Computed values

LaCu2Bi2S2O4 (No. 139), neutral S vacancy, 33-atom cell, from the pure elements | r2SCAN+D3(BJ)-ATM | E_f 1.7 eV
YPt2Cu (No. 123), neutral antisite Cu on the Y sublattice, 32-atom cell, from the pure elements | DFT-HSE06 (remark: doubtful: it includes the strain energy of another functional's geometry) | E_f 2.9 eV
La6BiAs3Te2 (No. 2), neutral antisite Te on the As sublattice (site 2 of 2), 36-atom cell, from the pure elements | MACE-MPA-0 (machine-learned potential) | E_f 0.1 eV
Ba2Au3InGa4 (P-4m2), neutral Ga-on-Au antisite (5-fold site), 30-atom cell, from the pure elements | BEEF-vdW (remark: doubtful: it includes the strain energy of another functional's geometry) | E_f 0.2 eV
TlCrF6 (No. 148), neutral Xe interstitial, 32-atom cell, from the pure elements | DFT-PBEsol | E_f 3.5 eV
CuTe2Se2 (No. 2), neutral H interstitial, 30-atom cell, from the pure elements | DFT (LDA) (remark: doubtful: it includes the strain energy of another functional's geometry) | E_f 0.1 eV
Ta4MoSe10 (Cm), neutral Se vacancy (site 1 of 10), 45-atom cell, from the pure elements | HSE06+D3(BJ) (remark: doubtful: it includes the strain energy of another functional's geometry) | E_f 3.1 eV
CeAgAs2 (No. 129), neutral antisite Ag on the Ce sublattice, 32-atom cell, from the pure elements | BEEF-vdW (remark: doubtful: it includes the strain energy of another functional's geometry) | E_f 4.0 eV
In2Al2P3As (P3m1), neutral Al vacancy (next to 1 As and 3 P), 32-atom cell, from the pure elements | r2SCAN+D4 | E_f 4.9 eV
Fe7Co (No. 139), neutral Fe vacancy (site 1 of 3), 32-atom cell, Co-rich | DFT-PBEsol | E_f 2.1 eV
InAlS2 (No. 140), neutral interstitial Al, 32-atom cell, from the pure elements | DFT-PBEsol | E_f 2.4 eV
Ti7Al6 (No. 166), neutral Ti vacancy (16-fold site), 52-atom cell, Ti-rich | PET-MAD-S 1.6 (machine-learned potential) | E_f 2.8 eV
Nb2NiSi2 (No. 71), neutral Nb vacancy, 35-atom cell, from the pure elements | DFT-r2SCAN | E_f 3.8 eV
Sr2CaZn9 (C2/m), neutral Zn vacancy (site 1 of 3), 36-atom cell, from the pure elements | AM05 (remark: doubtful: it includes the strain energy of another functional's geometry) | E_f 1.8 eV
La2Ir2Pt2P3 (No. 119), neutral P vacancy (4-fold site), 36-atom cell, from the pure elements | DFT-HSE06 (remark: doubtful: it includes the strain energy of another functional's geometry) | E_f 4.0 eV
Li2MgGeS4 (No. 82), neutral antisite S on the Ge sublattice, 32-atom cell, from the pure elements | DFT-HSE06 | E_f 4.5 eV
SrAg3Al2 (Cmcm), neutral N interstitial, 24-atom cell, from the pure elements | r2SCAN+SOC (remark: doubtful: it includes the strain energy of another functional's geometry) | E_f -0.5 eV
Pb2HfTiO6 (No. 8), neutral Pb vacancy (site 1 of 2), 30-atom cell, from the pure elements | DFT-r2SCAN | E_f 5.1 eV
In2GeSTe2 (No. 156), neutral Te vacancy (next to 6 In), 24-atom cell, from the pure elements | DFT (LDA) (remark: doubtful: it includes the strain energy of another functional's geometry) | E_f 1.2 eV
Ca3Au8Si3 (P-1), neutral Au vacancy (site 2 of 4), 28-atom cell, from the pure elements | DFT-PBEsol | E_f 1.2 eV
Ga2Al3N5 (No. 160), neutral N vacancy (site 5 of 5), 40-atom cell, from the pure elements | N12 (remark: doubtful: it includes the strain energy of another functional's geometry) | E_f 4.8 eV
W3Mo (P4/mmm), neutral O interstitial, 32-atom cell, from the pure elements | DFT-HSE06 (remark: doubtful: it includes the strain energy of another functional's geometry) | E_f 0.8 eV
HgZn2SSe2 (No. 6), neutral antisite Hg on the S sublattice (next to 3 Hg and 1 Zn), 24-atom cell, from the pure elements | TM (remark: doubtful: it includes the strain energy of another functional's geometry) | E_f 2.0 eV
Ba2Sr3InGa5 (P-6m2), neutral Ba vacancy, 33-atom cell, from the pure elements | r2SCAN+SOC (remark: doubtful: it includes the strain energy of another functional's geometry) | E_f 1.3 eV